compound & space group & theory & remark & formation energy referenced to the C2/m phases of Ba$_2$LaNbO$_6$ and Ca$_2$LaNbO$_6$ [meV/atom] \\
\hline
BaCaLaNbO$_6$ & Cm & SG4 & doubtful: it includes the strain energy of another functional's geometry & 11.40 \\